Ba₂Zn₄Ga₃Si (P4̄m2, no. 115) was studied in DFT (r2SCAN), where its D_calc equals 5.94 g cm⁻³.